Computed values

HSE06 gives the (H_i + Ta_Hf) complex in ferroelectric orthorhombic HfO2 (q = -3, S = 1/2, approximately C1 symmetry) (remark: the electron may be partly the host's own) a total spin-up minus spin-down population of the H atoms of 0.07 electrons, a total spin-up minus spin-down population of the Hf atoms of 0.05 electrons, a total spin-up minus spin-down population of the O atoms of 0.22 electrons and a total spin-up minus spin-down population of the Ta atoms of 0.66 electrons. r2SCAN on HSE06 geometries gives Sr on La's site next to interstitial H in hexagonal La2O3 [P-3m1] (charge -1, spin 1/2, about Cs symmetry) (remark: this charge is never the stable one) a total spin-up minus spin-down population of the H atoms of 0.62 electrons, a total spin-up minus spin-down population of the La atoms of 0.01 electrons, a total spin-up minus spin-down population of the O atoms of 0.38 electrons and a total spin-up minus spin-down population of the Sr atoms of 0.00 electrons.